{"compound": "GdAlNb2O6", "space_group": "C2/m", "system": "(010) surface", "method": "r²SCAN", "γ_surf [J/m2]": 1.67}